When HfTi$_2$Ru$_3$Fe$_3$Ge$_3$ [Imm2, no. 44] is calculated with vdW-DF2, the energy of mixing from TiRuFeGe and HfRuFeGe in the F-43m structure is 5.988 meV/atom.
When Hf$_2$TiRu$_3$Fe$_3$Ge$_3$ [Imm2, no. 44] is calculated with AM05 (remark: doubtful: it includes the strain energy of another functional's geometry), the energy of mixing from TiRuFeGe and HfRuFeGe in the F-43m structure is 5.523 meV/atom.